DFT results

r²SCAN+D4 gives Ga$_{\mathrm{B}}$ in tetragonal Ag$_{2}$AlBS$_{4}$ [No. 82] (1 in 5) a computed widest gap near the Fermi level of 2.508 eV and a computed gap between filled and empty levels of 2.508 eV. As measured, RbHg (phase not stated) has a band gap of 0 eV (a metal, no gap). DFT-LDA predicts that RbHg [P-1] has a computed band gap of 0.00 eV. WC gives TaNbFe2Co2Ga2 [P-4m2] (remark: doubtful: the result may have an error that comes from the set-up or the analysis) an orbital moment of the most magnetic element of 0.006 μB. HSE06+D3(BJ) predicts that neutral Mo$_{\mathrm{Cl}}$ (site 3 of 3) in monoclinic MoS$_{2}$Cl$_{3}$ [No. 14] (24-atom cell) (remark: doubtful: the run may have ended in a false, metastable or unconverged electronic or spin state) has a computed widest gap near the Fermi level of 0.341 eV, a computed gap between filled and empty levels of 0.000 eV, a net spin moment of the cell of 0.000 μB and a largest spin moment on one atom of 1.430 μB. r²SCAN+rVV10+SOC predicts that neutral V$_{\mathrm{Mo}}$ (next to 3 S and 3 Se) in orthorhombic Mo$_{2}$SSe$_{2}$Te [No. 31] (24-atom cell, from the pure elements) has a defect formation energy of 5.39 eV. BEEF-vdW predicts that Hf3VS4Se4 [Pm] has a density of states within about 0.4 eV of the Fermi level of 0.339 states/eV per atom, a spin polarisation near the Fermi level of 76.23 % and a largest spin moment on one atom of 1.227 μB. r²SCAN+SOC predicts that monoclinic Sc$_{2}$Ga$_{3}$AlN$_{6}$ [No. 12] has an energy of formation of -1.02 eV/atom. HISS predicts that trigonal Sr$_{3}$FeSn$_{2}$O$_{9}$ [No. 164] has a net moment of 0.27 μB/atom. MACE-MPA-0 (machine-learned potential) predicts that Ta5W2CN6 [P3m1] has a bulk modulus of 353 GPa. r²SCAN predicts that orthorhombic Sc$_{4}$AgAl$_{3}$ [No. 47] has a density of states within about 0.4 eV of the Fermi level of 0.626 states/eV per atom. r²SCAN gives the orthorhombic Ag$_{2}$SiTe$_{3}$(010) surface [No. 36] (11.4 Å film) a surface energy of 0.20 J/m2. GGA-PBEsol gives the orthorhombic HfIrAl$_{2}$(010) surface [No. 63] (19.1 Å film) a density of states within about 0.2 eV of the Fermi level of 0.367 states/eV per atom.